| Formula | Space group | Theory | Result |
|---|---|---|---|
| P₄Sc₃Ti | Cmmm, #65 | DFT-r2SCAN | mean imaginary part of the interband dielectric function from 800 to 2500 nm 11 |
| AsCuO₆Pd | P-31c, #163 | DFT-r2SCAN | d ln M/d ln V 0.10; bulk modulus B 162 GPa |